DFT results

With RPBE//rev-vdW-DF2, we obtain for the reaction Ru(EtCp)(dmpd)* → Ru(CH3C(CH)CHC(CH2)CH3)(EtCp)* + H* on Ru(0001) precovered with 0.6 (EtCp) per nm² (1.59 nm² cell, dmpd: 2,4-dimethylpentadienyl) (remark: the reactant is unbound in this method, so this means little) an intrinsic activation energy of the surface step, from the adsorbed reactant of 1.34 eV.